Q: What does PET-OMAD-S (machine-learned potential) give for tetragonal SrCu2O2 (#141) (uniaxial strain ε = +1% along [001])?
A: The energy relative to the unstrained cell is 0.498 meV/atom and the uniaxial stress, positive in tension is 1.170 GPa.